Computed values

- Ca₃Pd₂Au (Cmmm, orthorhombic): GGA-PBEsol ΔE_f -0.67 eV per atom
- Ba₂BiNbO₆ (R3, rhombohedral), neutral native Nb interstitial, 30-atom cell, μ_i = μ_i(pure element): GGA-PBEsol E_f 0.24 eV
- uranium oxide selenide (P4/nmm, tetragonal), Cl dopant on a Se site, 12.5% Cl doping: GGA-PBEsol (remark: doubtful) electronic density of states near the Fermi level (within about 0.4 eV) 1.751 states/eV per atom, spin polarization near the Fermi level 93.35 %
- C11b Cr2Al (I4/mmm), Hf substituting for Cr, 1 in 18: r²SCAN unit cell dimension a 2.977 Å, lattice constant c 8.656 Å, avg. dopant–NN distance (4 neighbors) 2.537 Å, change in average atomic volume 3.522 %
- Pt₂Pd₃Cu (P4/mmm, tetragonal): PET-MAD-S 1.6 (machine-learned potential) isotropic shear modulus μ (Hill approximation) 53.01 GPa, Young's modulus E in the Hill approximation 145.2 GPa, elastic constant C11 276.2 GPa, elastic constant C12 125.6 GPa, elastic constant C13 160.7 GPa, elastic constant C33 227.4 GPa
- 6H-BaFeO₃ (P6₃/mmc, hexagonal): GGA-PBEsol electronic density of states near the Fermi level (within about 0.4 eV) 0.258 states/eV per atom, spin polarization near the Fermi level -55.90 %, largest atomic spin magnetic moment 3.419 μB
- Ca₃SbBr₃ (Pm3̄m, cubic), neutral Ca vacancy, 28-atom cell, μ_i = μ_i(pure element): PBEsol+D3(BJ)-ATM (remark: doubtful: it includes the strain energy of another functional's geometry) E_f 4.97 eV
- Hf₄Te₃SeH₄I₄ (R3m, rhombohedral): MACE-MPA-0+D3(BJ) (machine-learned potential) ΔE_f -0.98 eV per atom